Simulation summary

At the WC level, ordered InSb0.25P0.75 (P-43m, #215) shows an E_form of -0.15 eV atom⁻¹.

According to WC, the (10-10) surface of W2Ta intermetallic (P-3m1, #164) (3.9 Å film) (remark: doubtful: it includes the strain energy of another functional's geometry) has a surface energy σ of 3.61 J/m².

At the revPBE level, a (0 1 0)-oriented double perovskite La2MgO6Ti surface (5.6 Å film) shows an EA of 1.58 eV.

According to HSE06, a v_Na× center in sodium bismuth fluoride (NaBiF6) (Fm-3m, #225) (32-atom cell) has a calculated widest gap in the density of states around EF of 4.299 eV and a largest local spin magnetic moment μ_spin of 0.125 μB.

According to PBE, EuGe2-type Ge2Sr has an E_form of -0.49 eV atom⁻¹.

According to PET-OMat-S (machine-learned potential), a neutral S interstitial in MnCr2S4 (Fd-3m) (28-atom cell, from the pure elements) has a defect formation energy of 1.83 eV.

At the rev-vdW-DF2 level, a sheet of Sn2Ge2S3Te (Pm) (1 layer) shows a calculated energy gap of 0.38 eV.

At the HSE03 level, a Va_O× center (site 3 of 4) in GeO8Ti2V (Cmm2, #35) (24-atom cell) shows a calculated energy of the lowest unoccupied state relative to the highest occupied state of 1.265 eV, a total magnetization of the cell of 4 μB and a largest local spin magnetic moment μ_spin of 1.740 μB.

According to PBE0@PBE, a (0 1 0)-oriented OsSbSe surface (P2_1/c, #14) (12.6 Å film) has an EA of 4.37 eV.

According to PBEsol, the (001) surface of YTaO4 (P21) (15.9 Å film) has a mean nearest-neighbour (NN) spacing of 2.026 Å, a slab thickness d between the centres of the outermost atoms of 14.91 Å and a minimum nearest-neighbour distance of 1.958 Å.

At the PBE level, an O_F center in potassium gold fluoride (KAuF4) (I4/mcm, #140) (1 in 16) shows a substitution energy E_sub of 2.80 eV.

At the r²SCAN level, a Sn_i× center in ordered Sn0.5Si2.5N4 (Pm, #6) (28-atom cell, from the pure elements) shows a defect formation energy of 4.97 eV.

At the revPBE level, the (11-20) surface of CdZnS2 (P3m1) (5.9 Å film) (remark: doubtful: it includes the strain energy of another functional's geometry) shows a surface energy σ of 0.30 J/m².

At the TPSS level, a neutral As-on-P antisite in Al3PAsSb (P3m1) (24-atom cell, from the pure elements) (remark: doubtful: it includes the strain energy of another functional's geometry) shows a defect formation energy of 0.21 eV.

According to PBE, the (10-10) surface of NbMn intermetallic (R-3m, #166) (6.0 Å film) (remark: doubtful) has a surface energy σ of 2.07 J/m².

According to PET-MAD-S 1.6 (machine-learned potential), Ge3Pb3Se6Sn2Te2 (Cm, #8) (remark: doubtful: it includes the strain energy of another functional's geometry) has an E_form of -0.34 eV atom⁻¹.